Calculations on the (11-20) surface plane of CsRbLa2O4 (space group P-6m2) (film thickness 5.6 Å) with hybrid DFT (HSE06) yield a surface energy of 0.7 J/m2. With SevenNet-l3i5 (machine-learned potential), we obtain for the (100) surface plane of ZrTa2C (space group Cmmm) (film thickness 9.6 Å) a surface energy of 1.4 J/m2. With AM05, we obtain for the (100) surface of β-MoB (space group Cmcm) (9.4 Å film) (remark: doubtful: it includes the strain energy of another functional's geometry) a surface energy of 4.2 J/m2. With DFT (LDA), we obtain for the (100) surface of Y5TeSe5 (space group C2/m) (12.2 Å film) (remark: doubtful: it includes the strain energy of another functional's geometry) a surface energy of 1.4 J/m2. Calculations on the (010) surface plane of Sc3Ru2Co (space group Cmmm) (film thickness 19.9 Å) with DFT (LDA) (remark: doubtful: it includes the strain energy of another functional's geometry) yield a surface energy of 2.3 J/m2. With DFT (r2SCAN), we obtain for the (110) surface plane of RuCo2Al3 (space group P4/mmm) (film thickness 4.1 Å) (remark: doubtful: the cells may be in different spin or electronic states, so their differences needn't come from the stated change) a surface energy of 2.3 J/m2. Calculations on the (010) surface plane of MgLa2Co2 (space group Immm) (film thickness 8.6 Å) with DFT (r2SCAN) yield a surface energy of 0.9 J/m2. With hybrid DFT (HSE06), we obtain for the (100) surface of ZrRuPdGa (space group I-4m2) (4.2 Å film) (remark: doubtful: it includes the strain energy of another functional's geometry) a surface energy of 1.7 J/m2. With PET-OMat-S (machine-learned potential), we obtain for the (10-10) surface of CePd2In (space group P63/mmc) (11.9 Å film) a surface energy of 1.1 J/m2. Calculations on the (110) surface plane of CrNiN2 (space group I-42d) (film thickness 9.1 Å) with DFT (PBEsol) yield a surface energy of 1.6 J/m2. With SevenNet-0 (machine-learned potential), we obtain for the (100) surface plane of Pt4Si (space group P4/nmm) (film thickness 7.9 Å) a surface energy of 1.5 J/m2. Calculations on the (100) surface plane of BaNiSnGe2 (space group I4mm) (film thickness 6.9 Å) with hybrid DFT (HSE06) (remark: doubtful: it includes the strain energy of another functional's geometry) yield a surface energy of 0.7 J/m2.